First-principles data

r2SCAN meta-GGA gives a (11-20)-oriented surface of hexagonal ordered Hf0.5Zr0.5N (P6_3/mmc) (7.9 Å film) an average nearest-neighbor distance of 2.149 Å, a distance between the top and bottom atomic planes of the slab of 6.281 Å and a min. internuclear distance of 2.101 Å.
HSE06 hybrid DFT gives a (110)-oriented surface of tetragonal BeCN2 (I-42d) (10.9 Å film) an average nearest-neighbor distance of 1.327 Å, a distance between the top and bottom atomic planes of the slab of 9.342 Å and a min. internuclear distance of 1.175 Å.